DFT results

formula & space group & system & method & volume [Å³ per atom] \\
\hline
ordered Hf0.25Zr0.75O2 & Pmm2 & +2.4% biaxial strain in the (100) plane & r2SCAN meta-GGA & 11.5 \\